Computed values

[r²SCAN+SOC] Zr2Sb (I4/mmm), (100) surface, 10.2 Å film (remark: doubtful: it includes the strain energy of another functional's geometry): surface energy = 1.58 J/m²
[MACE-MPA-0 (machine-learned potential)] CdZn2O3 (I4/mmm), (110) surface, 4.5 Å film: surface energy = 0.42 J/m²
[DFT (r2SCAN)] MoTa(100) surface (P4/nmm), 8.0 Å slab: surface energy = 3.47 J/m²
[hybrid DFT (HSE06)] AgAl3Ni2(110) surface (P4/mmm), 6.1 Å slab (remark: doubtful: it includes the strain energy of another functional's geometry): surface energy = 1.42 J/m²
[LAK] aluminum monoxycarbide (Al2CO) (I-42d), (110)-oriented surface, 4.7 Å slab (remark: doubtful: it includes the strain energy of another functional's geometry): surface energy = 2.11 J/m²
[hybrid DFT (HSE06)] ordered K2.5Li0.5Sb(11-20) surface (R-3m), 11.9 Å slab (remark: doubtful: it includes the strain energy of another functional's geometry): surface energy = 0.26 J/m²
[DFT (PBEsol)] Al2Pt8Rh(001) surface (C2/m), 17.7 Å slab: surface energy = 2.05 J/m²
[PET-OMAD-S (machine-learned potential)] CaGePt(100) surface (Imm2), 8.6 Å slab: surface energy = 1.09 J/m²